DFT results

We ran r²SCAN on G-phase Al12Mn and found that its heat of formation is -0.07 eV atom⁻¹.
When ilmenite-type TlSbO3(0001) (R-3) is calculated with r²SCAN+rVV10, the semilocal IP is 5.30 eV and the E_vac − E_CBM (semilocal DFT) is 2.55 eV.
When Mg5Co (P63/mmc) is calculated with r²SCAN, the D_calc is 2.45 g cm⁻³, the energy relative to competing phases is 163 meV/atom, the cohesive energy of the solid is 2.05 eV atom⁻¹ and the N(E_F) is 0.41 per eV per atom.
We ran r²SCAN+rVV10 on WSe3Cl(111) (P-1) and found that its work function Φ is 5.25 eV.
When LiZnAlF6 (P312) is calculated with r²SCAN, the heat of formation is -3.27 eV atom⁻¹.
When AuPd3Y2Ba2 (Pmm2) is calculated with r²SCAN, the heat of formation is -0.73 eV atom⁻¹.
When CdBrCl (Pnma) is calculated with HSE06, the computed energy gap is 3.79 eV.
When Pd6CaSb (Fm-3m) is calculated with r²SCAN, the D_calc is 10.10 g cm⁻³, the energy relative to competing phases is 10 meV/atom, the cohesive energy of the solid is 4.15 eV atom⁻¹ and the N(E_F) is 0.29 per eV per atom.
We ran r²SCAN on InPd2Ba2(011) (Immm) and found that its surface energy σ is 0.51 J m⁻².
We ran optB86b-vdW on ordered ZrI0.25Cl0.75 (Pm) and found that its magnetization M is 0.00 μB per atom.
We ran PBE with spin-orbit coupling, by independent particles and with the shift to HSE06's gap on Ag2MgF4 (I4/mmm) (gap: HSE06, wavelength: 589, thickness: 500) and found that its ε_∞ (IPA+SOC) is 2.79.
We ran PBEsol, harmonic on Ir6BeSn5B (P-62m) and found that its lowest Γ-point optical phonon frequency (PBEsol, negative if imaginary) is 73 cm⁻¹, its ω_max(Γ) (PBEsol, no NAC) is 612 cm⁻¹, its lowest cell-doubling zone-boundary phonon frequency from PBEsol (imaginary frequencies given as negative) is 50 cm⁻¹, its most negative imaginary-mode wavenumber calculated with the PBEsol functional (0 if none) is 0 cm⁻¹, its maximum lattice vibrational frequency at the PBEsol level is 613 cm⁻¹ and its mean vibrational frequency calculated with the PBEsol functional is 196 cm⁻¹.
We ran r²SCAN on CrLa2H6 (Fm-3m) and found that its computed energy gap is 0.00 eV.
We ran r²SCAN on Sc2LiNaO4 (R-3m) and found that its high-frequency relative permittivity is 3.69, its lowest zone-center optical phonon frequency is 85 cm⁻¹ and its highest optical phonon frequency for q → 0 including the nonanalytic term is 682 cm⁻¹.
When ScZn2O2N(10-10) (P-3m1) is calculated with HSE06, with the vacuum from r²SCAN+rVV10, the ionization potential from the HSE06 hybrid functional is 4.54 eV and the hybrid-functional (HSE06) electron affinity at the most stable facet is 2.52 eV.
We ran r²SCAN+rVV10 on Nb4TaTe3S (Cm) and found that its heat of formation is -0.53 eV atom⁻¹.